First-principles data

r2SCAN gives IrGe3 [Im-3, #204] a Ge p-projected N(E_F) of 0.502 per eV per atom of any kind.